First-principles data

r2SCAN+U gives NiGeIrO6 (P-31c, #163) a largest sphere-integrated spin magnetic moment of 1.70 μB and an energy by which the best altermagnetic configuration is favored over the best non-altermagnetic one of -50 meV per magnetic atom.

r2SCAN+rVV10 gives Ba2NiRh (R3m, #160) an interband ε_2 at 0.5 eV of 15, an interband ε_2 at 0.75 eV of 23, an interband ε_2 at 1 eV of 26, an interband ε_2 at 1.25 eV of 24, an interband ε_2 at 1.5 eV of 18 and an interband ε_2 at 2 eV of 12.

DFT-HSE06 predicts that Ga2Se3 (C2/m, #12) has a calculated E_gap of 1.97 eV. As measured, Ga2Se3 (β, Cc) has a band gap of 1.96 eV (300 K, indirect, electroabsorption).

r2SCAN+rVV10 gives OsC6N4H8Cl4 (P-1, #2) an average Os Bader charge of 1.64 e, an average C Bader charge of 0.31 e, an average N Bader charge of -0.82 e, an average H Bader charge of 0.23 e and an average Cl Bader charge of -0.52 e.

DFT-r2SCAN predicts that Ca2NiIr3 (R-3m) has a Ni magnetic moment of -0.05 μB and an Ir magnetic moment of 0.22 μB.

r2SCAN+rVV10 predicts that YInTe2 (R3m, #160) has an average Y Bader charge of 1.84 e, an average In Bader charge of 0.56 e and an average Te Bader charge of -1.20 e.

DFT-r2SCAN predicts that Ti2CdC (P63/mmc) has a compression modulus of 124 GPa.

DFT-r2SCAN gives GeTaS2 (P63/mmc, #194) a DOS at E_F of 0.30 per eV per atom.

DFT-r2SCAN gives Ag2HgGeSeS3 (Cm, #8) an EFG V_zz (Se) of -28.3 ×10²¹ V/m² and a Se quadrupolar asymmetry parameter η_Q of 0.95.

DFT-HSE06 predicts that Na2Y2ZrSe6 (C2/m, #12) has a calculated E_gap of 2.10 eV.

DFT-r2SCAN gives MgNbZn6 (P4/mmm, #123) a Nb 4d PDOS at E_F (states/eV/Nb atom) of 1.78 and a Zn 3d PDOS at E_F (states/eV/Zn atom) of 0.015.

DFT-r2SCAN gives Sc2Zn3Sn3 (Pmmm) a compression modulus of 75 GPa.

r2SCAN+rVV10 predicts that LaZrSb (I4/mmm, #139) has a magnetic moment per atom of 0.00 Bohr magnetons per atom.

DFT-r2SCAN gives Sc3Ir5Si2 (P4/mbm, #127) an Ir–Si nearest-neighbor distance of 2.37 angstrom, a Sc–Si nearest-neighbor distance of 2.70 angstrom and a Sc–Ir nearest-neighbor distance of 2.75 angstrom.

r2SCAN+U+rVV10 predicts that MnO2 (R-3m, #166) has a m_h (∥ ab) of 3.4 m_0 and a hole effective mass along c of 22 m_0.

DFT-r2SCAN gives HfTi2Te (Pnma, #62) a Hf 5d PDOS at E_F (states/eV/Hf atom) of 0.80, a Ti 3d PDOS at E_F (states/eV/Ti atom) of 1.06, a Te 5s PDOS at E_F (states/eV/Te atom) of 0.013 and a Te 5p PDOS at E_F (states/eV/Te atom) of 0.063.

DFT-r2SCAN predicts that Na2Cu4S3 (C2/m, #12) has a conduction-band density-of-states effective mass of 0.40 m_0, an effective density of states at the conduction band edge at 300 K of 6.3e+18 cm⁻³, an energy of the next conduction band above the lowest one of 1.31 eV, a hole effective mass of 0.50 m_0, a m*_DOS,h of 1.1 m_0 and a 300 K effective density of valence-band states N_V of 2.7e+19 cm⁻³.

DFT-r2SCAN predicts that HfTiSn (P-62m, #189) has a Ti–Sn nearest-neighbor distance of 2.70 angstrom and a Hf–Sn nearest-neighbor distance of 2.97 angstrom.

DFT-r2SCAN predicts that LaCu9Al2 (I41/amd, #141) has a ρ × λ (worst axis) of 13.4 ×10⁻¹⁶ Ω m².

r2SCAN+rVV10 shifted to the HSE06 gap gives C20H22CuO4 (P-1, #2) a n(0) of 1.82, an optical permittivity ε_opt of 3.31, a refractive index at a wavelength of 589 nm of 1.89, an optical birefringence (λ → ∞) of 0.527, a refractive-index anisotropy at 589 nm of 0.626 and an Abbe number of 15.

DFT-r2SCAN predicts that Y2RuAu (Fm-3m, #225) has an Y–Au nearest-neighbor distance of 3.02 angstrom and an Y–Ru nearest-neighbor distance of 3.02 angstrom.

r2SCAN+rVV10 predicts that YSb4Te7 (P-3m1) has a Drude plasma energy ħΩ_p of 2.19 eV, a Fermi-surface rms average of v_F of 3.84 ×10⁵ m/s, a ρλ of 42.5 ×10⁻¹⁶ Ω m², a lowest free-carrier plasma energy of 1.32 eV, a largest principal value of ω_p of 2.52 eV and a ρλ product along the best axis of 33.1 ×10⁻¹⁶ Ω m².

r2SCAN+rVV10 predicts that Mn2PS6 (P-31m, #162) has an EFG V_zz (S) of 7.32 ×10²¹ V/m², a S quadrupolar asymmetry parameter η_Q of 0.59, a S NQCC (absolute value) of 12.3 MHz and a highest zero-field quadrupole resonance frequency of the S nuclei of 6.50 MHz.

DFT-r2SCAN predicts that ZrPdGa2 (Cmcm) has a ρ × λ (worst axis) of 26.8 ×10⁻¹⁶ Ω m².